Formula	Symmetry	Case	Method	Calculated minimum direct band gap [eV]
fergusonite lutetium orthoniobate (010)	#15	10.8-Å-thick slab	HISS+SOC	5.896